Relaxed structures from a DFT study of the aqueous cleavage of the Ge-O bond of GeF3-OGe(OH)3 (a cluster model of GeO2) by H2O2 (keeping its O-O bond); 3 further explicit waters

They can include metastable forms and fragments. Learned potentials proposed many of the starting structures.

An intermediate (3 F, 2 Ge, 11 H and 9 O atoms, singlet), relaxed in B3LYP-D4 in a continuum of water:
25
pbc="F F F"
O -0.586 -2.521 -0.869
Ge 0.19 -2.246 0.718
O -0.532 -3.306 1.941
O 1.912 -2.658 0.706
O -0.121 -0.548 1.029
Ge 0.936 0.896 1.26
F 0.851 0.99 3.045
F 2.509 -0.018 1.265
F 1.857 2.463 1.132
O 1.153 0.934 -0.829
O 1.284 2.23 -1.444
O -0.735 -0.166 -2.139
O -0.672 1.989 1.084
O -2.451 1.23 -0.542
H -0.506 -3.428 -1.207
H -1.504 -3.303 1.909
H 2.432 -1.844 0.862
H 0.383 0.5 -1.37
H 1.694 2.735 -0.708
H -0.721 -1.114 -1.848
H -0.643 -0.157 -3.105
H -1.405 1.692 0.403
H -0.493 2.935 0.942
H -2.878 1.976 -0.993
H -1.957 0.739 -1.242
